We ran DFT (LDA) on silicon-doped Hf₀.₅Zr₀.₅O₂, monoclinic P21/c polymorph, 18.8% cation-site doping (stress-free, one quasi-random Hf13Zr13Si6O64 cell) (remark: not checked against measurements; the monoclinic phase is strongly distorted) and found that its minimum pseudocubic lattice parameter is 4.991 Å, its middle pseudocubic lattice parameter is 5.014 Å and its largest of the three pseudocubic cell lengths is 5.271 Å.
We ran DFT (PBEsol) on monoclinic ZrO₂, space group P21/c, with Y on 9.38% and V on 9.38% of cation sites (stress-free, one quasi-random Zr26Y3V3O64 cell) (remark: not checked against measurements) and found that its minimum pseudocubic lattice parameter is 5.124 Å, its middle pseudocubic lattice parameter is 5.176 Å and its largest of the three pseudocubic cell lengths is 5.351 Å.
When antipolar orthorhombic (Pbca) ZrO2 with Y on 12.5% of the cation sites, Ti on 6.25% of the cation sites and compensating vacancies on 3.12% of the O sites (stress-free, one quasi-random Zr26Y4Ti2O62 cell) is calculated with DFT (PBEsol) (remark: not checked against measurements), the minimum pseudocubic lattice parameter is 5.056 Å, the middle pseudocubic lattice parameter is 5.115 Å and the largest of the three pseudocubic cell lengths is 5.248 Å.
We ran DFT (PBEsol) on Pbca HfO₂ with 3.12% Sn cation-site substitution and 3.12% uncompensated O-site vacancies (stress-free, one quasi-random Hf31SnO62 cell) (remark: not checked against measurements) and found that its minimum pseudocubic lattice parameter is 4.985 Å, its middle pseudocubic lattice parameter is 5.054 Å and its largest of the three pseudocubic cell lengths is 5.220 Å.
When Hf₀.₅Zr₀.₅O₂:Ce (Pca2₁, Ce on 6.25% of cation sites) (clamped to the polar phase's (111) plane at +3% biaxial strain, in its own lowest orientation, one quasi-random Hf15Zr15Ce2O64 cell) is calculated with DFT (r2SCAN) (remark: not checked against measurements), the minimum pseudocubic lattice parameter is 5.150 Å, the middle pseudocubic lattice parameter is 5.154 Å and the largest of the three pseudocubic cell lengths is 5.359 Å.
When monoclinic ZrO₂ of space group P21/c doped with V at a 12.5% cation-site fraction and N at a 6.25% anion-site fraction (stress-free, one quasi-random Zr28V4O60N4 cell) is calculated with DFT (LDA) (remark: not checked against measurements), the minimum pseudocubic lattice parameter is 5.061 Å, the middle pseudocubic lattice parameter is 5.123 Å and the largest of the three pseudocubic cell lengths is 5.275 Å.
When the antipolar Pbca phase of Hf₀.₅Zr₀.₅O₂ with 6.25% Ti substitution on the cation sublattice (clamped to the polar phase's (111) plane at +1% biaxial strain, in its own lowest orientation, one quasi-random Hf15Zr15Ti2O64 cell) is calculated with DFT (PBEsol) (remark: not checked against measurements), the minimum pseudocubic lattice parameter is 5.016 Å, the middle pseudocubic lattice parameter is 5.064 Å and the largest of the three pseudocubic cell lengths is 5.245 Å.
When monoclinic HfO₂, space group P21/c, with Ca on 6.25% and Mo on 6.25% of cation sites (stress-free, one quasi-random Hf28Ca2Mo2O64 cell) is calculated with DFT (PBEsol) (remark: not checked against measurements), the minimum pseudocubic lattice parameter is 5.102 Å, the middle pseudocubic lattice parameter is 5.185 Å and the largest of the three pseudocubic cell lengths is 5.269 Å.
When antipolar Pbca ZrO₂ co-doped with 6.25% Al and 6.25% Sc on the cation sublattice and charge-compensated by 3.12% vacancies on the O sublattice (stress-free, one quasi-random Zr28Al2Sc2O62 cell) is calculated with DFT (r2SCAN) (remark: not checked against measurements), the minimum pseudocubic lattice parameter is 5.046 Å, the middle pseudocubic lattice parameter is 5.079 Å and the largest of the three pseudocubic cell lengths is 5.216 Å.
When P42/nmc-phase ZrO₂ whose cation sites are 6.25% Gd and whose O sites are 1.56% vacant, the vacancies compensating the dopant (clamped to the polar phase's (111) plane at -2% biaxial strain, in its own lowest orientation, one quasi-random Zr30Gd2O63 cell) is calculated with DFT (LDA) (remark: not checked against measurements), the minimum pseudocubic lattice parameter is 5.026 Å, the middle pseudocubic lattice parameter is 5.040 Å and the largest of the three pseudocubic cell lengths is 5.099 Å.
We ran DFT (r2SCAN) on tetragonal (P42/nmc) HfO2 with Al on 6.25% of the cation sites and compensating vacancies on 1.56% of the O sites (clamped to the polar phase's (111) plane at -1% biaxial strain, in its own lowest orientation, one quasi-random Hf30Al2O63 cell) (remark: not checked against measurements; the tetragonal cell is distorted, and is tetragonal only on average) and found that its minimum pseudocubic lattice parameter is 5.054 Å, its middle pseudocubic lattice parameter is 5.056 Å and its largest of the three pseudocubic cell lengths is 5.199 Å.
When non-polar orthorhombic (Pbcn) ZrO₂ with Mo on 12.5% of the cation sites and charge-compensating vacancies on 6.25% of the cation sites (stress-free, one quasi-random Zr26Mo4O64 cell) is calculated with DFT (PBEsol) (remark: not checked against measurements), the minimum pseudocubic lattice parameter is 5.015 Å, the middle pseudocubic lattice parameter is 5.089 Å and the largest of the three pseudocubic cell lengths is 5.411 Å.
We ran DFT (PBEsol) on monoclinic HfO₂, space group P21/c, doped with magnesium (3.12% of cation sites) and containing 1.56% compensating oxygen vacancies (clamped to the polar phase's (111) plane at -2% biaxial strain, in its own lowest orientation, one quasi-random Hf31MgO63 cell) (remark: not checked against measurements; the monoclinic phase is strongly distorted) and found that its minimum pseudocubic lattice parameter is 5.019 Å, its middle pseudocubic lattice parameter is 5.138 Å and its largest of the three pseudocubic cell lengths is 5.333 Å.
When the antipolar o-phase (Pbca) of Hf₀.₅Zr₀.₅O₂ in which N replaces 3.12% of the host anions and charge-balancing vacancies take up 1.56% of the O sublattice (stress-free, one quasi-random Hf16Zr16O61N2 cell) is calculated with DFT (PBEsol) (remark: not checked against measurements), the minimum pseudocubic lattice parameter is 5.013 Å, the middle pseudocubic lattice parameter is 5.078 Å and the largest of the three pseudocubic cell lengths is 5.229 Å.
When monoclinic ZrO₂, space group P21/c, doped with barium (3.12% of cation sites) and containing 1.56% compensating oxygen vacancies (clamped to the polar phase's (001) plane at +1% biaxial strain, in its own lowest orientation, one quasi-random Zr31BaO63 cell) is calculated with DFT (r2SCAN) (remark: not checked against measurements), the minimum pseudocubic lattice parameter is 5.125 Å, the middle pseudocubic lattice parameter is 5.284 Å and the largest of the three pseudocubic cell lengths is 5.361 Å.
When antipolar orthorhombic (Pbca) Hf₀.₅Zr₀.₅O₂ doped with 6.25 cat.% Ga, charge-compensated by oxygen vacancies on 1.56% of the O sites (clamped to the polar phase's (001) plane at 0% biaxial strain, in its own lowest orientation, one quasi-random Hf15Zr15Ga2O63 cell) is calculated with DFT (LDA) (remark: not checked against measurements), the minimum pseudocubic lattice parameter is 4.965 Å, the middle pseudocubic lattice parameter is 4.986 Å and the largest of the three pseudocubic cell lengths is 5.185 Å.